DFT results

formula, symmetry, functional, result
KNa5AlAs3, "P-1, triclinic", r2SCAN meta-GGA, magnetic moment per atom 0.00 μB/atom
MgAs4(110) surface, "P21/c, monoclinic", r2SCAN meta-GGA, specific surface energy 0.59 J/m²